| formula | symmetry | theory | range-separation parameter μ [Å⁻¹] |
|---|---|---|---|
| SbAs | P63mc | a fit to the RPA's screening (on r2SCAN's bands) | 1.09 |
| ZnIBr | I2₁2₁2₁ | a fit to the RPA's screening (on r2SCAN's bands) | 1.18 |